First-principles data

ωB97X-D3(BJ) predicts that gaseous NiCp⁺ (triplet, cation of: (cyclopentadienyl)nickel) has a Ni-C distance (center to ligand) of 2.140 Å.
ωB97X-D3(BJ) predicts that the ligand-exchange pathway from Ni(CH2CHCH2)2 + AlCl3 to Ni(CH2CHCH2)Cl + Al(CH2CHCH2)Cl2 in the gas phase has a Ni-C distance (reacting bond in the first reactant) of 1.97 Å, a Ni-C Mayer bond order (reacting bond in the first reactant) of 1.75, a Hirshfeld charge on the Ni in the first reactant of 0.10 e, a Al-Cl distance (reacting bond in the second reactant) of 2.07 Å, a Al-Cl Mayer bond order (reacting bond in the second reactant) of 1.27 and a Hirshfeld charge on the Al in the second reactant of 0.54 e.
ωB97X-D3(BJ) gives the transition state of the gas-phase protolysis Ni(CH2CHCH2)Cp + HI → NiCpI + CH3CHCH2 (singlet path) a Ni-C distance (breaking bond) of 1.92 Å, a Ni-C Mayer bond order (breaking bond) of 1.79, a H-I distance (breaking bond) of 2.07 Å, a H-I Mayer bond order (breaking bond) of 0.49, a Ni-I distance (forming bond) of 3.68 Å and a Ni-I Mayer bond order (forming bond) of 0.09.
ωB97X-D3(BJ) predicts that an intermediate of the gas-phase ligand exchange Ni(CH2CHCH2)Cp + Al(CH3)3 → Ni(CH3)Cp + Al(CH2CHCH2)(CH3)2 (singlet state, after bond formation but before bond cleavage) has a Ni-C distance (bond that the reaction breaks) of 2.04 Å, a Ni-C Mayer bond order (bond that the reaction breaks) of 1.17, a Al-C distance (bond that the reaction breaks) of 2.30 Å, a Al-C Mayer bond order (bond that the reaction breaks) of 0.34, a Ni-C distance (bond that the reaction forms) of 1.98 Å and a Ni-C Mayer bond order (bond that the reaction forms) of 0.81.
ωB97X-D3(BJ) predicts that the gas-phase ligand exchange Ni(CH2CHCH2)Cp + Al(CH3)3 → Ni(CH2CHCH2)(CH3) + Al(CH3)2Cp has a Ni-C distance (new bond in the first product) of 1.89 Å, a Ni-C Mayer bond order (new bond in the first product) of 0.93, a Hirshfeld charge on the Ni in the first product of 0.18 e, a Al-C distance (new bond in the second product) of 2.26 Å, a Al-C Mayer bond order (new bond in the second product) of 1.88 and a Hirshfeld charge on the Al in the second product of 0.50 e.
ωB97X-D3(BJ) predicts that the product complex for the gas-phase protonolysis reaction Ni(CH2CHCH2)2 + HCl → Ni(CH2CHCH2)Cl + CH3CHCH2 (2S+1 = 1) has a Ni-C distance (bond that the reaction breaks) of 2.11 Å, a Ni-C Mayer bond order (bond that the reaction breaks) of 0.90, a H-Cl distance (bond that the reaction breaks) of 3.56 Å, a H-Cl Mayer bond order (bond that the reaction breaks) of 0.00, a Ni-Cl distance (bond that the reaction forms) of 2.17 Å and a Ni-Cl Mayer bond order (bond that the reaction forms) of 0.81.
ωB97X-D3(BJ) gives the transition state of the gas-phase protolysis Ni(CH2CHCH2)Cp + N2H4 → Ni(CH2CHCH2)(NH2NH) + CpH (singlet path) a Ni-C distance (breaking bond) of 2.24 Å, a Ni-C Mayer bond order (breaking bond) of 0.69, a H-N distance (breaking bond) of 1.61 Å, a H-N Mayer bond order (breaking bond) of 0.19, a Ni-N distance (forming bond) of 1.88 Å and a Ni-N Mayer bond order (forming bond) of 0.76.